When a (081)-oriented Nb5B6 surface (#65) is calculated with r2SCAN meta-GGA, the surface energy σ is 3.14 J/m^2.
When a (010)-oriented TiPdAu2 surface (#59) is calculated with r2SCAN meta-GGA, the surface energy σ is 1.54 J/m^2.
When the (101) surface of TiTa6W5 (Immm) is calculated with r2SCAN meta-GGA, the surface energy σ is 3.14 J/m^2.
We ran r2SCAN meta-GGA on a (012)-oriented SmNbN2 surface (#62) and found that its surface energy σ is 1.75 J/m^2.
We ran r2SCAN+U+rVV10 on a (100)-oriented copper germanate surface (#14) and found that its surface energy σ is 0.90 J/m^2.
When a (10-10)-oriented Zr2O surface (#149) is calculated with DFT (PBEsol), the surface energy σ is 1.99 J/m^2.
When a (321)-oriented Nd3Ni3Bi4 surface (#220) (spin-restricted) is calculated with r2SCAN meta-GGA, the surface energy σ is 0.96 J/m^2.
When a (411)-oriented Dy3Sb5O12 surface (#217) is calculated with r2SCAN meta-GGA (remark: perhaps lowered by a distortion), the surface energy σ is 0.94 J/m^2.
When a (101)-oriented SbAsSe3 surface (#62) is calculated with r2SCAN+rVV10, the surface energy σ is 0.23 J/m^2.
When a (110)-oriented Nb2Sn surface (#136) is calculated with r2SCAN meta-GGA, the surface energy σ is 1.34 J/m^2.
We ran r2SCAN meta-GGA on a (201)-oriented Tm2Cu2Hg surface (#127) and found that its surface energy σ is 1.20 J/m^2.
When the (11-1) surface of Ag24Sb7AsS32 (Cm) is calculated with r2SCAN meta-GGA, the surface energy σ is 0.29 J/m^2.